Computed values

[r2SCAN with HSE06 band edges] Bi6SeO12 in R-3, vanadium-on-bismuth substitution, in equilibrium with the competing phases the host would decompose into (remark: further charges may be stable): midgap formation energy = 0.07 eV
[r2SCAN with HSE06 band edges] SrTiN2 in P4/nmm, europium-on-strontium substitution (Eu_{Sr}), under the most favorable growth conditions for the defect: midgap formation energy = -0.10 eV
[r2SCAN with HSE06 band edges] CaSiN2 in Pbca, oxygen-on-nitrogen substitution (O_{N}), Wyckoff position 8c at (0.2, 0.57, 0.41), growth conditions giving the defect its lowest formation energy (remark: further charges may be stable): midgap formation energy = 0.64 eV
[r2SCAN with HSE06 band edges] BaNdGaO4 in P2_12_12_1, vanadium-on-gallium substitution, under the most favorable growth conditions for the defect: midgap formation energy = -0.01 eV
[r2SCAN with HSE06 band edges] Mg6GeO8 in Fm-3m, aluminum-on-germanium substitution (Al_{Ge}), under the most favorable growth conditions for the defect (remark: further charges may be stable): midgap formation energy = 0.28 eV
[r2SCAN+rVV10 with HSE06 band edges] SrCaSe2 in P4/nmm, strontium self-interstitial (Sr_{i}), under the most favorable growth conditions for the defect (remark: further charges may be stable): midgap formation energy = 1.24 eV
[r2SCAN+rVV10 with HSE06 band edges] Cu2CdGeTe2Se2 in Fmm2, manganese-on-copper substitution (Mn_{Cu}), under the most favorable growth conditions for the defect (remark: further charges may be stable): midgap formation energy = 0.60 eV
[r2SCAN with HSE06 band edges] AgMg2GaS4 in I-42m, manganese-on-magnesium substitution (Mn_{Mg}), under the most favorable growth conditions for the defect: midgap formation energy = 0.02 eV
[r2SCAN with HSE06 band edges] Sr2ZrO4 in Pbam, strontium self-interstitial (Sr_{i}), under the most favorable growth conditions for the defect (remark: further charges may be stable): midgap formation energy = 0.68 eV
[r2SCAN with HSE06 band edges] Ba2Sn3O8 in C2/m, barium on the tin site (Ba_{Sn}), lattice site 4h, frac. coords 0 0.26 0.5, in the growth limit where the defect forms most readily (remark: further charges may be stable): midgap formation energy = 4.01 eV
[r2SCAN with HSE06 band edges] Lu4Hf3O12 in P-1, Hf on Lu's site, site 2i at 0.39 0.7 0.87, in the growth that favours it most (remark: further charges may be stable): midgap formation energy = -1.31 eV
[r2SCAN with HSE06 band edges] PbTi2O6 in C2/m, aluminum-on-titanium substitution (Al_{Ti}), in equilibrium with the competing phases the host would decompose into: midgap formation energy = 1.15 eV
[r2SCAN with HSE06 band edges] cuspidine-type Pr4Ga2O9, praseodymium on the gallium site (Pr_{Ga}), 4e site, x = 0.15, y = 0.19, z = 0.62, in the growth limit that most favours the defect (remark: further charges may be stable): midgap formation energy = 2.00 eV
[r2SCAN with HSE06 band edges] Ag2CdO4 in I41/a, interstitial Cd, in equilibrium with the phases into which the crystal would decompose (remark: further charges may be stable): midgap formation energy = 2.43 eV
[r2SCAN with HSE06 band edges] IrV3O9 in C2/c, Si on V's site, site 8f at 0.12 0.1 0.18, in the growth that favours it most (remark: further charges may be stable): midgap formation energy = 1.29 eV
[r2SCAN with HSE06 band edges] Li2CaGeO4 in I-42m, aluminum-on-germanium substitution (Al_{Ge}), under the most favorable growth conditions for the defect: midgap formation energy = 0.22 eV